First-principles data

## Ba₄Sr₂Ca₃ in #12
r²SCAN results
ΔEf: 0.03 eV atom⁻¹

## double perovskite NaBa₂O₆I
HSE results
ΔEf: -1.90 eV atom⁻¹

## ordered In₀.₄Al₀.₆P₀.₆As₀.₄ in #8
r²SCAN results
ΔEf: -0.56 eV atom⁻¹

## Y6MgZn3Ga2 in Cm
r²SCAN results
ΔEf: -0.47 eV atom⁻¹

## Au₅Ag in #189
r²SCAN results
ΔEf: -0.04 eV atom⁻¹

## Co2IrCu3Al3 in Fmm2
HSE results
remark: doubtful: it includes the strain energy of another functional's geometry
ΔEf: -0.21 eV atom⁻¹

## Pd₈AgGa₂ in #12
r²SCAN results
ΔEf: -0.37 eV atom⁻¹

## Ag₃Br₄Cl in #8
TM results
remark: doubtful: it includes the strain energy of another functional's geometry
ΔEf: -0.40 eV atom⁻¹

## ordered In₀.₅Ga₀.₅Se in #156, 2D slab, 1 layer
PET-OMat-S+D3(BJ) (machine-learned potential) results
ΔEf: -0.44 eV atom⁻¹

## ordered Mg₀.₅Hg₀.₅Se in #8
LDA results
remark: doubtful: it includes the strain energy of another functional's geometry
ΔEf: -0.69 eV atom⁻¹

## CoPt₄Ni in #123
AM05 results
remark: doubtful: it includes the strain energy of another functional's geometry
ΔEf: -0.07 eV atom⁻¹

## Rb2K4SbBi in P-6m2
LDA results
ΔEf: -0.48 eV atom⁻¹

## Au₃Al₃Se₅S in #8
GGA-PBEsol results
ΔEf: -0.53 eV atom⁻¹

## SnSe in #11
r²SCAN results
remark: doubtful: it includes the strain energy of another functional's geometry
ΔEf: -0.44 eV atom⁻¹
measured: SnSe (Pnma): formation enthalpy = -88.6 kJ/mol

## CaCuZnAl in #160
r2SCAN+D3(BJ) results
remark: doubtful: it includes the strain energy of another functional's geometry
ΔEf: -0.25 eV atom⁻¹

## SnPbTi₂O₆ in #107
r²SCAN results
ΔEf: -2.54 eV atom⁻¹